DFT results

[HSE06 on r2SCAN geometries] amorphous gallium zinc oxide with an atomic Ga:Zn ratio of 2:1, O atom (bonded to 1 Ga and 3 Zn at 1.87 to 2.10 Å), defect-free, quenched sample 3 (remark: such values missed their lab check; a learned potential made the glass): ¹⁷O QCC (C_Q) = -3.91 MHz
[harmonic transition-state theory on RPBE//rev-vdW-DF2] the reaction SiHI3* → SiHI2* + I* on Ni-terminated δ-Ni2Si(100) (axes b < a < c) precovered with 15.3 Si per nm², 1.05 nm² cell: log10 of the site-normalized backward rate constant in s⁻¹ at unit coverages, 300 °C = 2.0, log10 γ at 300 °C, γ = reaction probability per gas-surface collision = -10.8
[RPBE//rev-vdW-DF2] elementary step Al(C₂H₅)₂* → Al(C₂H₅)* + C₂H₅* on RuAl(110) with mixed Al/Ru termination: barrier height from the adsorbed reactant to the transition state = 0.03 eV
[RPBE on rescaled r2SCAN geometries] TiN [Fm-3m], cleavage through a sheet of B on N sites in the (100) plane, 2.79 B per nm² or 1 per 4 primitive cells of the plane, neutral cell, cut between atomic planes 2.12 Å apart, with Ti and N outermost on both sides (remark: not checked against measurements): change in rigid work of separation per B atom relative to the pure crystal = 0.24 eV, peak cohesive stress in unrelaxed cleavage, approximated by the stress at r2SCAN's peak-stress opening = 26.7 GPa, relative shift of the maximum traction from the pure-crystal value, estimated at the opening of maximum traction in r2SCAN = -0.9 %